Simulation summary

Q: What does r2SCAN+rVV10 give for BCl$_3$ on pristine rutile-type SnO$_2$(110) (coverage 0.78 per nm², intact) (remark: at best metastable, as a reacted form is lower in r2SCAN+rVV10)?
A: The length of the shortest adsorbate-to-surface Cl-Sn bond is 2.53 Å, the length of the shortest adsorbate-to-surface B-O bond is 1.50 Å and the largest-magnitude change in B-Cl bond length on adsorption (signed) is 0.199 Å.